Computed values

HSE06 gives substitutional Pb on the vanadium site (Pb$_\text{V}$) in tetragonal spinel MnV$_2$O$_4$ (I4$_1$/amd) (substituted fraction x = 1/8) (remark: not the ground state; doubtful: it includes the strain energy of another functional's geometry) a substitutional energy of 5.94 eV. BEEF-vdW predicts that Pb substituting for Ta in Ta4N5 (I4/m) (1 in 16) (remark: doubtful: it includes the strain energy of another functional's geometry) has a substitutional energy of 6.96 eV. optB88-vdW gives substitutional Se on the O site (SeO) (site 3 of 3) in Te$_2$O$_3$F$_2$ (P$\bar{1}$) (substituted fraction x = 1/12) (remark: doubtful: it includes the strain energy of another functional's geometry) a substitutional energy of 3.38 eV. LDA gives Te substituting for S in K2MoO2S2 (C2/c) (1 in 8) (remark: doubtful: it includes the strain energy of another functional's geometry) a substitutional energy of 1.33 eV. r²SCAN predicts that substitutional Au on the Cu site (AuCu) in Sc$_5$Fe$_2$Cu (Fmmm) (substituted fraction x = 1/4) has a substitutional energy of -1.66 eV. r²SCAN+D3(BJ) gives Rh substituting for Pt (site 4 of 4) in Pt4SSe7 (P3m1) (1 in 12) a substitutional energy of -0.30 eV. HSE06 gives substitutional Al on the In site (AlIn) in Pd$_4$In$_3$ (R$\bar{3}$) (substituted fraction x = 1/12) a substitutional energy of -0.63 eV. r²SCAN+SOC predicts that substitutional Pd on the Ag site (PdAg) in Sr$_6$AgCu (P$\bar{3}$1c) (substituted fraction x = 1/4) (remark: doubtful: it includes the strain energy of another functional's geometry) has a substitutional energy of -0.97 eV.